According to PBEsol, rhombohedral V₂S₃(101̄1) surface (#167) (4.6 Å film) has a surface energy σ of 0.79 J/m².

At the PBEsol level, trigonal CdZn₃S₂Te₂(112̄0) surface (#156) (8.3 Å film) shows a surface energy σ of 0.28 J/m².